Computed values

Compound; Space group; Theory; g(E_F) [per eV per atom]
AuZn2Ga8; C2/m; r2SCAN; 0.28